DD-RSH-CAM run on InSeO5H (P-1, triclinic) finished: theoretical fundamental gap at the DD-RSH-CAM level = 7.43 eV
r²SCAN run on TaTe2 (I4/mmm, tetragonal) (remark: the magnetic order is undecided) finished: largest atom-resolved magnetic moment = 0.28 μ_B, J_s = 0.05 T, Fermi-level spin polarization magnitude = 10 %, FM stabilisation energy against the most favourable competing order = 1 meV per magnetic atom
r²SCAN (on a learned potential's structures, which DFT didn't relax again where its forces were small, with any size correction from that potential's own relaxations) run on Mg2GeO4 (Fd-3m), ion: Cu, by: interstitial, directions: 1 finished: copper interstitial migration energy along the most favorable pathway = 0.2 eV
r²SCANh run on Ba24LiN8F23 (Cm, monoclinic) finished: total magnetic moment per atom = 0.00 μB/atom